Computed values

Task: estimate the r²SCAN+rVV10 result for acetylacetone (enol) adsorbed on fluorinated bixbyite In2O3(111), with 10.1 F per nm² (molecularly adsorbed at 0.56 per nm²) (remark: one of several forms of this termination).
Answer: d_min(O_ads-In_surf) 2.26 Å, largest Δd(C-O) on adsorption 0.029 Å, largest Δd(C-C) on adsorption -0.018 Å and largest Δd(C-H) on adsorption 0.017 Å

Task: estimate the r²SCAN+rVV10 result for W(CO)6 adsorbed on the clean In0.5Ga0.5As(110) surface (molecularly adsorbed at 0.69 per nm²) (remark: the alloy is an ordered stand-in).
Answer: d_min(O_ads-In_surf) 2.74 Å, largest Δd(W-C) on adsorption -0.023 Å and largest Δd(C-O) on adsorption 0.010 Å